orthorhombic MgBiCsSe$_{3}$ (space group Cmcm, #63) was studied in HSE06, where its theoretical E$_{gap}$ equals 1.6 eV.
triclinic MoZr$_{16}$Pb$_{15}$O$_{48}$ (space group P1, #1) was studied in r2SCAN (remark: the magnetic order is undecided), where its maximum local magnetic moment equals 2.11 μ_B, its saturation magnetic polarisation J$_{s}$ equals 0.04 T and its E(lowest non-FM order) − E(FM) equals -1 meV per magnetic atom.
monoclinic HfTlRbSe$_{3}$ (space group P2$_{1}$/m, #11) was studied in r2SCAN+rVV10, where its formation enthalpy equals -1.3 eV atom⁻¹.
orthorhombic MnAc$_{2}$O$_{5}$ (space group Pnma, #62) was studied in r2SCAN+rVV10, where its atomic volume equals 13 A^3/atom.
Within r2SCAN, monoclinic Th$_{2}$C$_{2}$Te (space group C2/c, #15) is found to have a total magnetic moment per atom of 0.0 μ_B/atom.
Pb on Bi's site in Bi3Al5O12 (space group Ia-3d) was studied in r2SCAN, against HSE06's band edges, where its acceptor ionization energy equals 1.24 eV and its energy separation between the deepest defect level and the nearest band edge equals 1.24 eV.
Within r2SCAN, triclinic ReZr$_{4}$Ca$_{7}$O$_{16}$ (space group P1, #1) (remark: the magnetic order is undecided) is found to have a maximum local magnetic moment of 1.40 μ_B, a saturation magnetic polarisation J$_{s}$ of 0.09 T and an E(lowest non-FM order) − E(FM) of -3 meV per magnetic atom.
rhombohedral Bi$_{2}$CaTe$_{4}$ (space group R$\bar{3}$m, #166) was studied in r2SCAN, where its theoretical E$_{gap}$ equals 1.2 eV.
Mg5ZnO6 (space group C2/m) was studied in r2SCAN, where its crystallographic density D$_{x}$ equals 4.20 g/cm³, its E$_{hull}$ (compound itself excluded from the hull) equals 14 meV atom⁻¹ and its cohesive energy of the solid equals 5.00 eV atom⁻¹.
The (010) surface plane of monoclinic Au$_{2}$Ni$_{4}$Si$_{7}$ (space group C2/m, #12) (ISPIN = 1) was studied in r2SCAN, where its work function equals 4.9 eV.
rhombohedral ZrMgO$_{3}$ (space group R32, #155) was studied in r2SCAN+rVV10, where its formation enthalpy equals -3.4 eV atom⁻¹.
Within r2SCAN, tetragonal Y$_{10}$C$_{3}$Sb$_{4}$ (space group I4/mmm, #139) is found to have a total magnetic moment per atom of 0.0 μ_B/atom.
Within r2SCAN, Ca3Ir4Si4 (space group I-43m) is found to have a theoretical E$_{gap}$ of 0.0 eV.
The (10$\bar{1}$4) surface plane of 6H-perovskite Ru$_{2}$MgBa$_{3}$O$_{9}$ was studied in r2SCAN, where its E$_{surf}$ equals 1.2 J/m2.
monoclinic HgMg$_{11}$Ba (space group C2/m, #12) was studied in r2SCAN+rVV10, where its crystallographic density D$_{x}$ equals 3.14 g/cm³, its E$_{hull}$ (compound itself excluded from the hull) equals 17 meV atom⁻¹, its cohesive energy of the solid equals 1.87 eV atom⁻¹ and its DOS at E$_{F}$ equals 0.38 per eV per atom.
ZnPdF6 (space group R-3) was studied in r2SCAN+rVV10, where its incompressibility equals 52 GPa.
AlB2-type NbB2 (space group P6/mmm) was studied in r2SCAN+rVV10, where its elongation ratio of the Wulff shape equals 1, its equilibrium crystal shape (ECS) flatness equals 1.05, its percentage area of the main crystallographic form in the equilibrium habit equals 100 %, its mean surface energy of the equilibrium morphology equals 2.13 J/m2, its E$_{form}$ (5 nm NP) equals -0.605 eV atom⁻¹ and its sphericity of the equilibrium crystal shape equals 0.88.
rhombohedral Sc$_{3}$C (space group R$\bar{3}$m, #166) was studied in r2SCAN+rVV10, where its shear modulus equals 34 GPa and its Young's modulus of elasticity equals 88 GPa.
Within r2SCAN, cubic GaLa$_{3}$ (space group Pm$\bar{3}$m, #221) is found to have an incompressibility of 41 GPa.
The (011) surface plane of orthorhombic CuIr$_{2}$Y$_{2}$ (space group Immm, #71) was studied in r2SCAN, where its E$_{surf}$ equals 1.6 J/m2.
The (101) surface plane of tetragonal Cu$_{4}$TlTe$_{3}$ (space group P4/mmm, #123) was studied in r2SCAN, where its work function equals 4.5 eV.
$\mathrm{Li_{Zn}}$ in wurtzite ZnSe was studied in a hydrogen-like model (on r2SCAN's band mass) (remark: a hydrogen-like estimate), where its energy separation between the deepest defect level and the nearest band edge equals 0.11 eV and its acceptor ionization energy equals 0.11 eV.
Within the study of a defect (r2SCAN, against HSE06's band edges), Al on Te's site in TeSO4 (space group Cc) is found to have an E$_{f}$(defect) at E$_{F}$ = (E$_{V}$ + E$_{C}$)/2 for the most favorable chemical potentials of 1.72 eV.
Within r2SCAN+rVV10, Y3Ge6N11 (space group P4bm) is found to have a crystallographic density D$_{x}$ of 5.37 g/cm³, an E$_{hull}$ (compound itself excluded from the hull) of 38 meV atom⁻¹ and a cohesive energy of the solid of 5.24 eV atom⁻¹.